DFT results

Compound, System, Method, Remark, E − E_rutile [meV per formula unit]
16-formula-unit anatase TiO2 cell containing 2 Ga_Ti and 1 oxygen vacancy (V_O), "most stable of the configurations tested, unstressed", LDA, the same calculation in r2SCAN+rVV10 missed its lab check; these methods wrongly put other TiO2 phases below rutile, -6.9